First-principles data

Compound, Symmetry, Case, Functional, Remark, Quadrupole coupling eQVzz/h of ⁶⁷Zn [MHz], Net spin on the atom (in its Voronoi cell) [electrons]
wurtzite ZnO, P63mc, "(N_O–S_O) defect complex, charge +2, spin 1/2, about C1 symmetry, nucleus: Zn with 3 O at 1.92 to 1.95 Å and 1 S at 2.33 Å, 3.24 Å from the atom with the most spin", DD-PBE0 on HSE06 geometries, -, 27.1, 0.006
bixbyite In2O3, -, "(Ge_In–Zn_In) defect complex, charge +1, spin 1/2, on the In site with 6 O at a mean 2.18 Å and the In site with 6 O at a mean 2.19 Å, about C1 symmetry, nucleus: Zn with 5 O at 2.04 to 2.19 Å, part of the defect, 2.19 Å from the atom with the most spin", r2SCAN on HSE06 geometries, "a lower, rearranged state exists", -11.6, 0.030